{"formula": "Au_4 on W(110)-(2×1)-O (0.5 ML, threefold hollow sites)", "case": "most stable structure that is 3D or stands on the surface", "xc": "r2SCAN+rVV10", "shortest Au-Au distance within the cluster [Å]": 2.63, "shortest distance to a surface W atom [Å]": 2.70, "net Bader charge on the cluster [e]": -1.05, "net Hirshfeld spin moment on the cluster [μB]": 0.0, "adhesion energy against the free cluster frozen in this shape (positive if bound) [eV]": 7.68}